Calculated properties

## RhAuSn2 [P-3m1]
r2SCAN meta-GGA results
resistivity times mean free path, ρλ (along c): 18.85 10⁻¹⁶ Ω m²

## BaCuSnGe₂ [I4mm]
r2SCAN meta-GGA results
resistivity times mean free path, ρλ (along c): 65.59 10⁻¹⁶ Ω m²

## YHf₂Rh₃ [P4/mmm]
r2SCAN meta-GGA results
resistivity times mean free path, ρλ (along c): 14.69 10⁻¹⁶ Ω m²

## LaZnSi₃ [I-4m2]
r2SCAN meta-GGA results
resistivity times mean free path, ρλ (along c): 16.50 10⁻¹⁶ Ω m²

## SrIn4 [I4/mmm], on the lattice of KIn4
r2SCAN meta-GGA results
resistivity times mean free path, ρλ (along c): 51.98 10⁻¹⁶ Ω m²

## TaNb₂Mo₃ [P4/mmm], on the lattice of TaW2Mo3
r2SCAN meta-GGA results
resistivity times mean free path, ρλ (along c): 7.221 10⁻¹⁶ Ω m²

## TaWTiC₃ [R3]
r2SCAN meta-GGA results
resistivity times mean free path, ρλ (along c): 9.224 10⁻¹⁶ Ω m²

## IrPt [P4/mmm]
r2SCAN+rVV10 results
resistivity times mean free path, ρλ (along c): 3.491 10⁻¹⁶ Ω m²